DFT results

[r2SCAN meta-GGA] In4Te3S, sheet (remark: doubtful): ionization energy = 5.9 eV
[DFT (PBEsol)] Ti2Sn (P63/mmc), Y substituting for Sn, 1 in 12: substitution energy = 2.8 eV
[HSE06 hybrid DFT] Y₂Sc₆O (Fm3̄m, cubic), Ti atom occupying an Y lattice site (Ti_Y), 1 out of 8: substitution energy = 0.2 eV
[DFT (PBEsol)] Au₃In₃Sn₂ (Pmm2, orthorhombic) (remark: without LO-TO splitting): top optical phonon = 118 cm-1
[WC] Mg₂Cd₃S₃Te₂ (Cm, monoclinic), Bi atom occupying a S lattice site (Bi_S) (site 2 of 3), 1 out of 9 (remark: doubtful: it includes the strain energy of another functional's geometry): substitution energy = 2.5 eV
[LDA (VWN)] VCr(010) slab (Cmmm, orthorhombic), film thickness 10.4 Å (remark: doubtful: it includes the strain energy of another functional's geometry): surface energy = 3.2 J/m2
[HSE06 hybrid DFT] HfPb5O8 (P-4b2), far pair: shortest distance between the two Hf atoms = 6.316 Å
[r2SCAN meta-GGA] CdSnBiSb (I212121): energy of mixing from CdSnBi2 and CdSnSb2 in the I-42d structure = -0.115 meV/atom
[r2SCAN+rVV10] Ti₄MoCo₃ (P4/mmm, tetragonal), Zr atom occupying a Ti lattice site (Zr_Ti) (next to 4 Co, 4 Mo and 6 Ti), 1 out of 16: density of states within about 0.4 eV of the Fermi level = 0.948 states/eV per atom
[DFT (PBEsol)] FrCuAs(110) slab (C2/m, monoclinic), film thickness 11.9 Å: density of states within about 0.2 eV of the Fermi level = 0.646 states/eV per atom
[WC] YSc4AlN6 (Cm), S substituting for N (next to 1 Al, 3 Sc and 2 Y), 1 in 12 (remark: doubtful: it includes the strain energy of another functional's geometry): substitution energy = 1.8 eV
[DFT (PBEsol)] Al₂Te₃ (R3̄, rhombohedral): bulk modulus = 40 GPa
[r2SCAN meta-GGA] Hf₃SnN₂ (P6₃/mmc, hexagonal), neutral antisite Sn on the Hf sublattice (Sn_Hf) (6-fold site), supercell size: 36 atoms, reference: pure elements (remark: doubtful): defect formation energy = 7.0 eV
[DD-RSH-CAM] MnPd2O6 (P-31m), neutral O vacancy, 27-atom cell: calculated widest gap near the Fermi level = 1.109 eV, calculated gap between filled and empty levels = 1.109 eV, net spin moment of the cell = 9 μB, largest spin moment on one atom = 3.205 μB
[HSE06 hybrid DFT] MgTi5Ni6 (C2/m), neutral Ti vacancy (site 1 of 3), 24-atom cell: density of states within about 0.4 eV of the Fermi level = 0.555 states/eV per atom
[MACE-MPA-0 (machine-learned potential)] Cr3Fe2Al6 (Immm) (remark: doubtful: the cell and its end members may not have kept one structure): energy of mixing from Fe5Al6 and Cr5Al6 in the Immm structure = 68.78 meV/atom